[RPBE-D3//r²SCAN+rVV10] EtCOOH adsorbed on α-quartz SiO2(0001) with 9.7 geminal silanols per nm², coverage 0.70 per nm², intact (remark: the same calculation in r2SCAN+rVV10 missed its lab check): adsorption energy (negative if bound) = -0.55 eV
[r²SCAN+rVV10//rev-vdW-DF2] BHCl2 adsorbate on Mo(111) (remark: the same calculation in rev-vdW-DF2 missed its lab check): adsorption energy (negative if bound) = -2.79 eV, formation energy (against HCl(g), BH3(g) and H2(g)) = -4.56 eV